Calculated properties

* Pt₂Si(100) grown on Ba₂ZnO₃(001): r²SCAN+rVV10 shortest nearest-neighbor distance across the interface 1.65 Å, potential step due to the interface dipole 2.59 eV
* Pm-3m ZrRu(110) on P3121 Se(10-10): r²SCAN+rVV10 shortest nearest-neighbor distance across the interface 2.36 Å, potential step due to the interface dipole -0.491 eV
* Fm-3m TaN(100) on Fm-3m NaI(100): r²SCAN+rVV10 shortest nearest-neighbor distance across the interface 3.24 Å, potential step due to the interface dipole 0.613 eV
* Ti₃AlN(100) grown on SrZn₂As₂(101̄1): r²SCAN+rVV10 shortest nearest-neighbor distance across the interface 2.46 Å, potential step due to the interface dipole 0.917 eV